Relaxed structures from a DFT study of these cases:
- interstitial P in Al (Fm-3m)
- a neutral Al vacancy in Al (Fm-3m)
- P trapped at a vacancy in Al (Fm-3m)
- P migration by the interstitial mechanism in Al (Fm-3m)

They can include metastable forms, forms that only their symmetry keeps from distorting, and reference structures, such as a clean host or a free molecule. Many lattices were held, and may come from another functional. Learned potentials proposed many of the starting structures, and made any amorphous part.

A supercell (108 Al and 1 P atoms), relaxed in r2SCAN:
109
Lattice="0 0 11.9586 11.9586 0 0 0 11.9586 0" pbc="T T T"
Al 3.985 7.972 -0.001
P 2.513 1.978 2.004
Al 4.754 1.999 1.989
Al 7.917 1.994 1.994
Al 11.857 1.991 1.993
Al 9.938 3.988 1.994
Al 6.084 4.151 1.995
Al 1.883 4.258 1.99
Al 3.994 5.993 1.994
Al 8.01 6.03 1.994
Al 11.899 6.043 1.994
Al 1.988 7.972 1.994
Al 5.988 7.971 1.994
Al 9.947 7.971 1.994
Al 3.998 9.949 1.994
Al 8.009 9.916 1.993
Al 11.895 9.899 1.994
Al 1.884 11.667 1.993
Al 6.081 11.8 1.995
Al 9.936 11.956 1.994
Al 9.937 1.993 3.989
Al 4.013 3.991 3.992
Al 7.987 4.005 4.006
Al 11.928 3.995 3.995
Al 1.996 6.005 4.019
Al 5.991 6.006 4.01
Al 9.963 5.991 4.003
Al 3.984 7.972 3.988
Al 7.978 7.973 4.002
Al 11.953 7.971 4.006
Al 1.995 9.934 4.023
Al 5.991 9.939 4.009
Al 9.961 9.954 4.002
Al 7.986 11.942 4.005
Al 11.926 11.948 3.996
Al 4.013 11.955 3.992
Al 6.08 1.993 4.148
Al 1.874 1.993 4.27
Al 3.994 1.993 5.994
Al 8.008 1.994 6.029
Al 11.895 1.993 6.048
Al 1.996 4.02 6.009
Al 5.991 4.009 6.007
Al 9.962 4.002 5.992
Al 3.992 5.983 5.984
Al 7.981 5.993 5.993
Al 11.954 5.988 5.989
Al 1.994 7.97 6
Al 5.98 7.973 5.99
Al 9.962 7.972 5.989
Al 3.992 9.964 5.982
Al 7.981 9.954 5.992
Al 11.953 9.956 5.989
Al 1.995 11.924 6.01
Al 5.991 11.937 6.007
Al 9.962 11.943 5.991
Al 3.983 0 7.973
Al 1.988 1.994 7.973
Al 5.987 1.994 7.972
Al 9.947 1.993 7.974
Al 3.985 3.988 7.972
Al 7.978 4.001 7.973
Al 11.953 4.006 7.974
Al 1.994 5.999 7.973
Al 5.98 5.991 7.973
Al 9.962 5.989 7.974
Al 3.993 7.973 7.973
Al 7.974 7.973 7.973
Al 11.954 7.972 7.974
Al 1.994 9.945 7.974
Al 5.98 9.955 7.973
Al 9.961 9.957 7.974
Al 7.978 11.944 7.973
Al 11.953 11.94 7.974
Al 8.01 1.993 9.915
Al 11.899 1.993 9.903
Al 1.996 4.021 9.937
Al 5.991 4.009 9.939
Al 1.994 7.971 9.946
Al 1.996 11.926 9.939
Al 5.991 11.936 9.939
Al 3.996 1.993 9.95
Al 9.963 4.002 9.954
Al 3.992 5.982 9.963
Al 7.982 5.992 9.954
Al 11.953 5.988 9.957
Al 5.981 7.973 9.955
Al 9.961 7.972 9.957
Al 3.992 9.963 9.963
Al 7.982 9.953 9.954
Al 11.953 9.955 9.957
Al 9.963 11.943 9.956
Al 1.887 1.997 11.683
Al 6.084 1.992 11.796
Al 7.988 4.005 11.941
Al 1.996 6.007 11.927
Al 5.991 6.006 11.937
Al 9.963 5.99 11.944
Al 7.978 7.973 11.945
Al 11.953 7.971 11.94
Al 1.996 9.934 11.924
Al 5.991 9.939 11.937
Al 9.962 9.954 11.944
Al 7.988 11.94 11.941
Al 9.937 1.993 11.957
Al 4.016 3.993 11.952
Al 11.927 3.994 11.951
Al 4.015 11.953 11.954
Al 11.928 11.95 11.951

A supercell (108 Al and 1 P atoms), relaxed in r2SCAN:
109
Lattice="0 0 11.9586 11.9586 0 0 0 11.9586 0" pbc="T T T"
Al 0 3.98 0.004
Al 0.01 7.972 0.009
P 1.628 2.077 1.731
Al 4.12 1.987 2.014
Al 8.01 1.99 2.003
Al 6.008 3.994 1.996
Al 9.896 4.089 1.995
Al 4.065 6.047 1.996
Al 7.956 6.013 1.998
Al 11.938 6.003 1.999
Al 2.003 7.967 2.001
Al 6.01 7.979 1.998
Al 9.958 7.975 1.999
Al 4.036 9.916 1.996
Al 7.95 9.927 1.998
Al 11.952 9.951 1.998
Al 9.883 11.835 1.992
Al 6.009 11.951 1.996
Al 11.355 1.966 2.079
Al 2.09 4.335 2.069
Al 2.072 11.713 2.051
Al 6.012 1.993 3.998
Al 4.014 3.99 4.008
Al 7.963 4.004 4.005
Al 11.94 4 4.015
Al 5.992 5.99 4.004
Al 9.955 5.999 4.007
Al 4.007 7.977 4.009
Al 7.974 7.972 4.003
Al 11.955 7.975 3.997
Al 1.996 9.922 4.03
Al 9.956 9.945 4.007
Al 5.988 9.958 4.002
Al 7.962 11.938 4.007
Al 11.94 11.941 4.015
Al 4.008 11.957 4.001
Al 9.865 1.995 4.135
Al 1.996 6.04 4.058
Al 2.039 1.983 4.154
Al 4.011 1.993 6.016
Al 7.944 1.993 6.024
Al 11.955 1.993 6.002
Al 1.997 3.999 6.004
Al 5.988 3.999 5.989
Al 9.959 4.006 6.005
Al 4.003 5.99 5.992
Al 7.972 5.988 5.995
Al 11.954 5.985 5.992
Al 1.998 7.978 6.01
Al 5.991 7.974 5.991
Al 9.968 7.972 5.995
Al 4.001 9.958 5.987
Al 7.971 9.954 5.994
Al 11.955 9.959 5.989
Al 1.996 11.943 6.008
Al 5.987 11.945 5.987
Al 9.956 11.938 6.005
Al 2.005 1.991 7.995
Al 6.018 1.992 7.95
Al 9.951 1.992 7.968
Al 0.003 3.989 7.974
Al 4.003 4.004 7.965
Al 7.978 3.999 7.978
Al 1.999 6.005 7.963
Al 5.994 5.987 7.973
Al 9.968 5.988 7.977
Al 4.001 7.972 7.975
Al 7.978 7.971 7.977
Al 11.955 7.97 7.98
Al 1.999 9.933 7.958
Al 5.993 9.955 7.972
Al 9.967 9.953 7.975
Al 4.005 11.938 7.963
Al 7.976 11.944 7.977
Al 11.957 11.951 7.971
Al 4.115 1.993 9.869
Al 7.961 1.992 9.94
Al 11.912 1.991 9.925
Al 1.996 4.061 9.912
Al 1.994 11.864 9.897
Al 6 4.003 9.958
Al 9.961 4.001 9.957
Al 4.004 5.995 9.956
Al 7.976 5.987 9.965
Al 11.955 5.986 9.968
Al 2 7.974 9.956
Al 5.994 7.972 9.965
Al 9.969 7.971 9.966
Al 4.004 9.949 9.956
Al 7.975 9.953 9.964
Al 11.953 9.953 9.967
Al 6 11.939 9.956
Al 9.957 11.941 9.953
Al 2.11 1.964 11.458
Al 9.905 1.992 11.878
Al 4.02 4 11.944
Al 1.999 6.003 11.933
Al 9.968 5.991 11.95
Al 1.999 9.948 11.946
Al 9.966 9.947 11.948
Al 4.02 11.941 11.945
Al 6.008 1.993 11.955
Al 7.971 3.993 11.956
Al 5.992 5.987 11.951
Al 3.998 7.975 11.951
Al 7.979 7.97 11.952
Al 5.989 9.957 11.952
Al 7.969 11.947 11.952
Al 11.95 11.95 11.953

A supercell (107 Al and 1 P atoms), relaxed in r2SCAN:
108
Lattice="0 0 11.9586 11.9586 0 0 0 11.9586 0" pbc="T T T"
Al 1.98 1.98 0.001
Al 5.979 1.99 -0.001
Al 9.976 1.984 -0.001
Al 0 3.975 0
Al 3.979 3.978 0
Al 7.979 3.979 0
Al 1.991 5.978 0
Al 5.979 5.978 0
Al 9.967 5.978 0
Al 0 7.979 -0.001
Al 3.98 7.978 0
Al 7.979 7.978 -0.001
Al 5.979 9.967 -0.001
Al 9.973 9.972 0
P 11.957 11.945 0.006
Al 3.976 11.957 -0.001
Al 7.983 11.957 0
Al 5.979 -0.001 1.99
Al 9.974 0 1.984
Al -0.001 1.984 1.986
Al 3.986 1.989 1.989
Al 7.974 1.988 1.988
Al 1.989 3.984 1.989
Al 5.98 3.986 1.994
Al 9.969 3.985 1.989
Al 0 5.978 1.991
Al 3.987 5.978 1.994
Al 7.972 5.98 1.994
Al 1.989 7.973 1.989
Al 5.98 7.972 1.994
Al 9.97 7.974 1.989
Al 0.002 9.975 1.983
Al 3.984 9.969 1.988
Al 7.974 9.969 1.989
Al 1.985 11.957 1.986
Al 3.98 -0.001 3.98
Al 7.979 0 3.979
Al 1.989 1.988 3.985
Al 5.98 1.993 3.986
Al 9.968 1.99 3.987
Al 0 3.979 3.98
Al 3.99 3.989 3.99
Al 7.968 3.989 3.99
Al 1.995 5.979 3.986
Al 5.979 5.979 3.993
Al 9.964 5.978 3.986
Al -0.001 7.978 3.979
Al 3.99 7.968 3.989
Al 7.97 7.969 3.99
Al 1.989 9.968 3.985
Al 5.979 9.964 3.986
Al 9.97 9.97 3.983
Al 0 11.957 3.976
Al 1.992 0 5.979
Al 5.98 -0.001 5.98
Al 9.967 -0.001 5.978
Al 0 1.989 5.979
Al 3.987 1.994 5.979
Al 7.971 1.994 5.98
Al 1.994 3.986 5.979
Al 5.979 3.993 5.979
Al 9.965 3.986 5.98
Al 0 5.979 5.978
Al 3.992 5.978 5.98
Al 7.966 5.979 5.979
Al 1.995 7.971 5.979
Al 5.979 7.965 5.979
Al 9.964 7.973 5.979
Al 0 9.967 5.979
Al 3.987 9.964 5.979
Al 7.972 9.964 5.978
Al 3.979 -0.001 7.98
Al 7.98 -0.001 7.98
Al 1.99 1.989 7.972
Al 5.978 1.993 7.973
Al 9.969 1.988 7.974
Al 0 3.979 7.978
Al 3.99 3.989 7.969
Al 7.968 3.989 7.968
Al 1.994 5.977 7.972
Al 5.98 5.979 7.966
Al 9.964 5.979 7.971
Al 0.001 7.978 7.978
Al 3.99 7.968 7.968
Al 7.969 7.968 7.969
Al 1.989 9.969 7.974
Al 5.98 9.964 7.972
Al 9.969 9.969 7.973
Al -0.001 11.957 7.981
Al 5.98 -0.001 9.967
Al 9.978 -0.001 9.977
Al 0.001 1.986 9.973
Al 3.982 1.986 9.971
Al 7.974 1.988 9.969
Al 1.99 3.985 9.97
Al 5.979 3.985 9.964
Al 9.969 3.985 9.969
Al 0 5.978 9.967
Al 3.987 5.979 9.964
Al 7.971 5.977 9.964
Al 1.99 7.972 9.969
Al 5.979 7.973 9.964
Al 9.969 7.972 9.969
Al -0.001 9.97 9.973
Al 3.986 9.969 9.969
Al 7.976 9.97 9.969
Al 1.981 11.957 9.975
Al 1.985 9.973 11.957
